| compound | system | method | remark | initial-state adsorption energy ΔE_ads (negative if energetically favourable) [eV] | ΔE_rxn (separated reactants → separated products) [eV] | ΔE (separated reactants → adsorbed products, before desorption) [eV] | desorption energy of the gas-phase product [eV] |
|---|---|---|---|---|---|---|---|
| α-cristobalite SiO2(101) with 4.9 single silanols per nm² | reaction O-SnMe(NMe2)2* + NH3 → O-SnMe(NH2)(NMe2)* + HNMe2 (co-reactant's ligand exchange; following O-H* + SnMe(NMe2)3 → O-SnMe(NMe2)2* + HNMe2; the grafted Sn is bonded to one O of the surface), 1.63 nm² cell | HSE06-D3(BJ)//r²SCAN+rVV10 with a ωB97M-V cluster correction | not checked against measurements | -0.64 | 0.01 | -0.88 | 0.89 |